* ZrHg (P4/mmm, #123): vdW-DF density of states within about 0.4 eV of the Fermi level 0.976 states/eV per atom